Crystal  System  Functional  Remark  Ground-state Bader charge of B [e]  Shift in the QTAIM atomic charge of B from its value in the defect-free crystal [e]
cubic boron nitride  vacancy on the nitrogen sublattice next to boron-site silicon, charge +2, atom: B with 3 N at 1.49 to 1.50 Å, 1.8 Å from the defect  DFT-r2SCAN  the vacancy's electrons may be shared out unevenly  2.03  -0.16